protolytic equilibrium [RuO(OH)4] ⇌ [RuO3(OH)(H2O)]⁻ + H⁺ in aqueous medium
functional: r²SCAN-D4/SMD//B3LYP-D4 with no outer waters and a literature proton hydration energy
remark: the same calculation in ωB97M-V/SMD missed its lab check; the method's mean absolute error on like measurements is 4.0 log units
acidity constant pK_a at 25 °C: 7.8

aqueous-phase conversion of [SrF(H2O)7]⁺ to [SrF(OH)(H2O)6] with release of H⁺
functional: LC-ωPBE-D3(BJ)/SMD//B3LYP-D4 with no outer waters and a literature proton hydration energy
remark: the same calculation in ωB97M-V/SMD missed its lab check; the method's mean absolute error on like measurements is 4.1 log units
acidity constant pK_a at 25 °C: 19.1

aqueous equilibrium N2H6²⁺ ⇌ N2H5⁺ + H⁺, ligand, in any protonation state: hydrazine
functional: r²SCAN-D4/SMD//B3LYP-D4 with 12 explicit outer waters
remark: the method's mean absolute error on like measurements is 2.0 log units
acidity constant pK_a at 25 °C: -1.6

aqueous-phase conversion of [Pt(OH)(H2O)3]⁺ to [Pt(OH)2(H2O)2] with release of H⁺
functional: LC-ωPBE-D3(BJ)/SMD//B3LYP-D4 with no outer waters and a literature proton hydration energy
remark: the same calculation in ωB97M-V/SMD missed its lab check; the method's mean absolute error on like measurements is 4.1 log units
acidity constant pK_a at 25 °C: 4.2

deprotonation of aqueous C4H3O4⁻ to give C4H2O4²⁻ and H⁺, ligand, in any protonation state: maleate
functional: r²SCAN-D4/SMD//B3LYP-D4 with 12 explicit outer waters
remark: the method's mean absolute error on like measurements is 2.0 log units
acidity constant pK_a at 25 °C: 3.6

[Ce(C5H7O2)(H2O)6]2+ = [Ce(C5H7O2)(OH)(H2O)5]+ + H+ (aqueous), ligand, in any protonation state: acetylacetonate
functional: ωB97M-V/SMD//B3LYP-D4 with 12 explicit outer waters
remark: this method missed its lab check; the method's mean absolute error on like measurements is 1.6 log units
acidity constant pK_a at 25 °C: 8.9
ΔrG° at 25 °C: 50.7 kJ/mol

protolytic equilibrium [Rh(OH)3(H2O)3] ⇌ [Rh(OH)4(H2O)2]⁻ + H⁺ in aqueous medium
functional: ωB97M-V/SMD//B3LYP-D4 with 12 explicit outer waters
remark: this method missed its lab check; the method's mean absolute error on like measurements is 1.6 log units
acidity constant pK_a at 25 °C: 9.3
ΔrG° at 25 °C: 53.2 kJ/mol

protolytic equilibrium [Ta(C2O4)(OH)3(H2O)] ⇌ [Ta(C2O4)(OH)4]⁻ + H⁺ in aqueous medium, ligand, in any protonation state: oxalate
functional: ωB97M-V/C-PCM//B3LYP-D4 with no outer waters and a literature proton hydration energy
remark: the same calculation in ωB97M-V/SMD missed its lab check
acidity constant pK_a at 25 °C: -2.2

acid dissociation [Sn(NH3)(H2O)5]²⁺ ⇌ [Sn(NH3)(OH)(H2O)2]⁺ + 2 H2O + H⁺ in water
functional: ωB97M-V/SMD//B3LYP-D4 with 12 explicit outer waters
remark: this method missed its lab check; the method's mean absolute error on like measurements is 1.6 log units
acidity constant pK_a at 25 °C: 0.8
ΔrG° at 25 °C: 4.5 kJ/mol

protolytic equilibrium [Ru(HO2)(OH)3(H2O)2] ⇌ [Ru(HO2)(OH)4(H2O)]⁻ + H⁺ in aqueous medium, ligand, in any protonation state: peroxide
functional: LC-ωPBE-D3(BJ)/SMD//B3LYP-D4 with no outer waters and a literature proton hydration energy
remark: the same calculation in ωB97M-V/SMD missed its lab check; the method's mean absolute error on like measurements is 4.1 log units
acidity constant pK_a at 25 °C: 8.1

protolytic equilibrium [NbOCl(OH)2(H2O)2] ⇌ [NbOCl(OH)3(H2O)]⁻ + H⁺ in aqueous medium
functional: r²SCAN-D4/SMD//B3LYP-D4 with no outer waters and a literature proton hydration energy
remark: the same calculation in ωB97M-V/SMD missed its lab check; the method's mean absolute error on like measurements is 4.0 log units
acidity constant pK_a at 25 °C: 4.1

reaction C2H6NO2⁺(aq) ⇌ C2H5NO2(aq) + H⁺(aq), ligand, in any protonation state: acetohydroxamate
functional: ωB97M-V/SMD//B3LYP-D4 with 12 explicit outer waters
remark: the method's mean absolute error on like measurements is 1.1 log units
acidity constant pK_a at 25 °C: 0.3
ΔrG° at 25 °C: 1.7 kJ/mol

[ScF(H2O)5]2+ = [ScF(OH)(H2O)4]+ + H+ (aqueous)
functional: r²SCAN-D4/SMD//B3LYP-D4 with 12 explicit outer waters
remark: the same calculation in ωB97M-V/SMD missed its lab check; the method's mean absolute error on like measurements is 2.6 log units
acidity constant pK_a at 25 °C: -0.2

the aqueous equilibrium [RuO3(OH)(H2O)] ⇌ [RuO4]⁻ + H2O + H⁺
functional: LC-ωPBE-D3(BJ)/SMD//B3LYP-D4 with no outer waters and a literature proton hydration energy
remark: the same calculation in ωB97M-V/SMD missed its lab check; the method's mean absolute error on like measurements is 4.1 log units
acidity constant pK_a at 25 °C: -3.3

[Pd(OH)2(H2O)4]2+ = [Pd(OH)3(H2O)3]+ + H+ (aqueous)
functional: PBE0-D3(BJ)/SMD//B3LYP-D4 with no outer waters and a literature proton hydration energy
remark: the same calculation in ωB97M-V/SMD missed its lab check; the method's mean absolute error on like measurements is 4.1 log units
acidity constant pK_a at 25 °C: -7.6

deprotonation of aqueous C3H6NO2S⁻ to give C3H5NO2S²⁻ and H⁺, ligand, in any protonation state: L-cysteinate
functional: DLPNO-CCSD(T)/CBS//B3LYP-D4 plus ωB97M-V/SMD solvation with no outer waters and a literature proton hydration energy
remark: the same calculation in ωB97M-V/SMD missed its lab check; the method's mean absolute error on like measurements is 3.2 log units
acidity constant pK_a at 25 °C: 19.8

protolytic equilibrium [Cu(CH2N5)(H2O)] ⇌ [Cu(CH2N5)(OH)]⁻ + H⁺ in aqueous medium, ligand, in any protonation state: 5-aminotetrazolate
functional: LC-ωPBE-D3(BJ)/SMD//B3LYP-D4 with no outer waters and a literature proton hydration energy
remark: the same calculation in ωB97M-V/SMD missed its lab check; the method's mean absolute error on like measurements is 4.1 log units
acidity constant pK_a at 25 °C: 9.3

protolytic equilibrium [ReO3Cl(H2O)2] ⇌ [ReO3Cl(OH)(H2O)]⁻ + H⁺ in aqueous medium
functional: ωB97M-V/SMD//B3LYP-D4 with no outer waters and a literature proton hydration energy
remark: this method missed its lab check; the method's mean absolute error on like measurements is 4.1 log units
acidity constant pK_a at 25 °C: -1.8
ΔrG° at 25 °C: -10.2 kJ/mol

[Ga(C2H3O2)(H2O)5]2+ = [Ga(C2H3O2)(OH)(H2O)4]+ + H+ (aqueous), ligand, in any protonation state: acetate
functional: LC-ωPBE-D3(BJ)/SMD//B3LYP-D4 with no outer waters and a literature proton hydration energy
remark: the same calculation in ωB97M-V/SMD missed its lab check; the method's mean absolute error on like measurements is 4.1 log units
acidity constant pK_a at 25 °C: 1.0

reaction [MoO2(H3SiO4)(OH)(H2O)2] ⇌ [MoO3(H3SiO4)]⁻ + 2 H2O + H⁺ in aqueous solution, ligand, in any protonation state: silicate
functional: ωB97M-V/SMD//B3LYP-D4 with no outer waters and a literature proton hydration energy
remark: this method missed its lab check; the method's mean absolute error on like measurements is 4.1 log units
acidity constant pK_a at 25 °C: -4.1
ΔrG° at 25 °C: -23.2 kJ/mol

protolytic equilibrium [Al(C2H5O7P2)(H2O)4] ⇌ [Al(C2H5O7P2)(OH)(H2O)3]⁻ + H⁺ in aqueous medium, ligand, in any protonation state: 1-hydroxyethane-1,1-diphosphonate
functional: LC-ωPBE-D3(BJ)/SMD//B3LYP-D4 with no outer waters and a literature proton hydration energy
remark: the same calculation in ωB97M-V/SMD missed its lab check; the method's mean absolute error on like measurements is 4.1 log units
acidity constant pK_a at 25 °C: 5.7

the aqueous equilibrium [AuCl(H2O)3]²⁺ ⇌ [AuCl(OH)(H2O)2]⁺ + H⁺
functional: PBE0-D3(BJ)/SMD//B3LYP-D4 with no outer waters and a literature proton hydration energy
remark: the same calculation in ωB97M-V/SMD missed its lab check; the method's mean absolute error on like measurements is 4.1 log units
acidity constant pK_a at 25 °C: -14.2

dissociation of C3H7NO2 into H⁺ and C3H6NO2⁻ in aqueous solution, ligand, in any protonation state: L-alaninate
functional: r²SCAN-D4/SMD//B3LYP-D4 with 12 explicit outer waters
remark: the method's mean absolute error on like measurements is 2.0 log units
acidity constant pK_a at 25 °C: 8.4

acid ionization of [MnCl2(H2O)4] to [MnCl2(OH)(H2O)2]⁻ and H⁺ with loss of H2O in aqueous solution
functional: PBE0-D3(BJ)/SMD//B3LYP-D4 with 12 explicit outer waters
remark: the same calculation in ωB97M-V/SMD missed its lab check; the method's mean absolute error on like measurements is 2.2 log units
acidity constant pK_a at 25 °C: 10.3